Computed values

Formula & Symmetry & System & Method & Remark & Heat of formation [eV atom⁻¹] & observed \\
\hline
theta-aluminum(III) oxide & - & - & PBE & doubtful: it includes the strain energy of another functional's geometry & -2.93 & Al2O3 (α, R-3c): formation enthalpy -1675.7 kJ/mol \\
Heusler Fe$_2$SnTi & Fm$\bar{3}$m, no. 225 & - & PBEsol & - & -0.37 & - \\
S$_3$Sb$_4$Te$_3$ & C2/m, no. 12 & 2D sheet, 1 layer & PBE+D3(BJ) & - & -0.14 & - \\
LiGd3Ag4 & Im-3m & - & PBEsol & - & -0.21 & - \\
YAlO3 & R-3c & - & r2SCAN & doubtful: it includes the strain energy of another functional's geometry & -3.67 & YAlO3 (perovskite, Pnma): formation enthalpy -3.7589 eV/atom (298 K) \\
Fe$_3$Ni$_3$Pt$_2$ & P$\bar{4}$m2, no. 115 & - & PBEsol & doubtful: it includes the strain energy of another functional's geometry & -0.11 & - \\
GeO$_4$Sn & P2, no. 3 & - & MACE-MPA-0 (machine-learned potential) & - & -1.65 & - \\
CHfNNb & P3m1, no. 156 & - & MACE-MPA-0 (machine-learned potential) & - & -1.09 & - \\